Q: What does HSE give for a Sb_{Te} center (site 2 of 5) in Sn3Ge5S3Te5 (Pm) (doped with 20% antimony)?
A: The computed energy gap between occupied and unoccupied states is 0.000 eV.

Q: What does r²SCAN give for a neutral N interstitial in Sc6Ga2O (Fm-3m) (36-atom cell)?
A: The maximum host-atom displacement is 0.021 Å.

Q: What does r²SCAN give for Y5TiN6 (C2/m)?
A: The computed electronic band gap is 0.0 eV.

Task: estimate the GGA-PBEsol result for a Si_{Ir}⁰ center in LaIrSiP (P4/nmm) (32-atom host supercell).
Answer: N(E) within ~0.4 eV of E_F 0.371 states/eV per atom

Q: What does GGA-PBEsol give for NiCuAl2 (110) (Fm-3m) (d_slab = 10.3 Å)?
A: The N(E) within ~0.2 eV of E_F is 0.366 states/eV per atom.

Task: estimate the PET-MAD-S 1.6 (machine-learned potential) result for CaZr5N6 (C2/m).
Answer: average volume per atom 12 Å3/atom

Task: estimate the AM05 result for the (11-20) surface of TiS (P63/mmc) (8.0 Å film).
Answer: N(E) within ~0.2 eV of E_F 0.842 states/eV per atom

Task: estimate the GGA-PBEsol result for In3AlN2P2 (Pm).
Answer: average volume per atom 21 Å3/atom

Q: What does r²SCAN give for NbPtAu (001) (Cmcm) (d_slab = 6.9 Å)?
A: The work function φ is 4.9 eV.

Task: estimate the r²SCAN result for a Fe_{V} center (site 1 of 2) in V5MoSi2 (P-4m2) (substituted fraction x = 1/20).
Answer: unit cell dimension a 4.679 Å, unit-cell parameter c 4.732 Å, avg. dopant–NN distance (14 neighbors) 2.717 Å and lattice volume change on a per-atom basis -0.990 %

Q: What does AM05 give for the (001) surface plane of germanium dioxide (GeO2) (C2/m) (d_slab = 15.1 Å)?
A: The computed electronic band gap is 2.5 eV.
As measured, bulk GeO2 (rutile, P42/mnm) has a band gap of 4.68 eV.

Q: What does HSE12 give for Zr4CuAs (P4/mcc)?
A: The computed electronic band gap is 0.0 eV.

Q: What does MN12-L give for A15 V3Pt (Pm-3n)?
A: The N(E) within ~0.4 eV of E_F is 1.027 states/eV per atom.

Q: What does r2SCAN+rVV10 give for HfCoSi3 (100) (Cmmm) (d_slab = 5.7 Å)?
A: The surface energy γ is 2.2 J m-2.

Task: estimate the HSE06+D3(BJ) result for a nanosheet of Hf2ZrTi2S10 (C2/m) (N = 2 layers).
Answer: computed minimum direct band gap 1.362 eV

Q: What does PET-OMat-S (machine-learned potential) give for Ga3SiCP3 (Pm)?
A: The enthalpy of formation is -0.1 eV per atom.

Task: estimate the r²SCAN result for a Cu_{Zn} center in Sr3CoZnO6 (R-3c) (substituted fraction x = 1/4) (remark: doubtful: the cells may differ in a second way, such as a distortion that only some of them made, so their differences needn't come from the stated change).
Answer: N(E) within ~0.4 eV of E_F 0.094 states/eV per atom, spin polarization near the Fermi level -91.14 % and max. atomic spin moment m_s 0.868 μB

Task: estimate the MACE-MPA-0 (machine-learned potential) result for a Ga_{Zn} center in wurtzstannite CZTS (substituted fraction x = 1/4).
Answer: substitutional energy 0.2 eV

Q: What does HSE give for the (11-20) surface of YAgS2 (P3m1) (6.0 Å film)?
A: The valence band maximum below the vacuum level is 5.6 eV.

Task: estimate the GGA-PBEsol result for CaPt2Ga2 (100) (P4/nmm) (d_slab = 6.1 Å).
Answer: work function φ 3.9 eV

Q: What does OFR2 give for a nanosheet of Sb3Se4 (remark: doubtful)?
A: The N(E) within ~0.4 eV of E_F is 0.387 states/eV per atom.

Task: estimate the HSE result for the (100) surface of FrNa2AsS4 (I-42m) (14.4 Å film).
Answer: computed electronic band gap 3.2 eV

Task: estimate the MACE-MPA-0 (machine-learned potential) result for ZrFe2OsB2 (Cmmm).
Answer: average volume per atom 11 Å3/atom

Task: estimate the GGA-PBEsol result for an As_{In} center in D022 Pd3In (substituted fraction x = 1/8).
Answer: N(E) within ~0.4 eV of E_F 0.469 states/eV per atom